We ran HSE06 on Fr₂NbSeBr₅ (I4mm) (remark: doubtful) and found that its hole effective mass (harmonic mean over directions) is 1.994 m0.

When a sheet of HBiSe2O6 (Cc) (3 layers) is calculated with r²SCAN+D3(BJ), the hole effective mass (harmonic mean over directions) is 2.026 m0.